Computed values

compound	system	method	remark	nuclear quadrupole coupling constant C_Q of ¹⁷O [MHz]
low-density amorphous structure of InGaZnO4 at 5.24 grams per cubic centimetre	O atom (bonded to 3 In and 1 Zn at 2.04 to 2.30 Å), quenched, defect-free, sample ID 2	LAK on r²SCAN geometries	such values missed their lab check; a learned potential made the glass	3.41